First-principles data

Ar + Lu system (two neutral atoms in free space), lowest electronic state found, head-on collision, by centre-of-mass energy by scalar-relativistic ωB97M-V (remark: not checked against measurements) → closest-approach distance at 1 eV 2.411 Å, closest-approach distance at 3 eV 2.067 Å, closest-approach distance at 10 eV 1.718 Å, closest-approach distance at 30 eV 1.408 Å, closest-approach distance at 100 eV 1.083 Å, closest-approach distance at 300 eV 0.828 Å
As + Sb system (two neutral atoms in free space), lowest electronic state found, head-on collision, by centre-of-mass energy by scalar-relativistic ωB97M-V (remark: not checked against measurements) → closest-approach distance at 1 eV 1.843 Å, closest-approach distance at 3 eV 1.774 Å, closest-approach distance at 10 eV 1.626 Å, closest-approach distance at 30 eV 1.417 Å, closest-approach distance at 100 eV 1.142 Å, closest-approach distance at 300 eV 0.904 Å